[PET-MAD-S 1.6 (machine-learned potential)] MgSe (P42/mnm), +3.38% shear strain between [001] and [110]: strain-induced change in total energy = 1.450 meV atom⁻¹, σ_shear = 0.492 GPa
[PET-OMat-S+D3(BJ) (machine-learned potential)] RbKCu2Se2 (No. 164) (remark: without LO-TO splitting): highest optical phonon frequency at Γ = 195 cm^-1
[PET-OMAD-S+D3(BJ) (machine-learned potential)] Ga2TeSe (No. 187): VRH shear modulus G = 22.31 GPa, polycrystalline Young's modulus (Hill) = 55.68 GPa, elastic stiffness constant C11 = 85.14 GPa, elastic stiffness constant C12 = 26.61 GPa, elastic stiffness constant C13 = 16.15 GPa, elastic stiffness constant C33 = 54.27 GPa
[HSE06 hybrid DFT] BaMg2Au2 (No. 139): frequency of the lowest Γ-point optical mode (negative values denote imaginary frequencies) = 65.30 cm^-1
[TASK] GaIn4AsN4 (No. 8): electronic DOS in a window of about ±0.4 eV centered on the Fermi energy = 0.060 states/eV per atom
[r²SCAN+D3(BJ)-ATM] Ca2PtO4 (No. 65): average electron effective mass = 1.23 m_0
[PET-MAD-S 1.6+D3(BJ) (machine-learned potential)] In4AlAsBi4 (No. 160): VRH shear modulus G = 20.50 GPa, polycrystalline Young's modulus (Hill) = 52.88 GPa, elastic stiffness constant C11 = 73.21 GPa, elastic stiffness constant C12 = 28.29 GPa, elastic stiffness constant C13 = 24.07 GPa, elastic stiffness constant C33 = 77.60 GPa
[AM05] Hf2P2Se (No. 164): directional harmonic mean hole mass ⟨1/m_h*⟩⁻¹ = 0.607 m_0
[r2SCAN meta-GGA] VTa2Nb2 (No. 12): frequency of the lowest Γ-point optical mode (negative values denote imaginary frequencies) = 81.43 cm^-1
[DFT (PBEsol)] SrRuSn3 (I4mm) (remark: doubtful: the cell is unstable against strain in DFT): elastic stiffness constant C11 = 54.23 GPa, elastic stiffness constant C12 = 95.68 GPa, elastic stiffness constant C13 = 60.98 GPa, elastic stiffness constant C33 = 104.1 GPa, elastic stiffness constant C44 = 18.28 GPa
[HSE06 hybrid DFT] ScZrRuCo (No. 216): calculated band-gap energy = 0.00 eV
[DFT (PBEsol)] zinc-blende ZnSe (No. 216), +1.5% uniaxial strain parallel to [111]: strain-induced change in total energy = 1.436 meV atom⁻¹, uniaxial normal stress (compression negative) = 1.471 GPa
[TM] Lu6Al2O (No. 225): V/N = 21.7 Å³ per atom
[DFT (PBEsol)] BaCa3Zn2 (No. 99): frequency of the lowest Γ-point optical mode (negative values denote imaginary frequencies) = 42.61 cm^-1
[HSE06 hybrid DFT] Ta2RuN (No. 187) (remark: without LO-TO splitting): highest optical phonon frequency at Γ = 539 cm^-1
[r2SCAN meta-GGA] CdSc2Ag (No. 123), in the CdY2Ag lattice (remark: without LO-TO splitting): highest optical phonon frequency at Γ = 148 cm^-1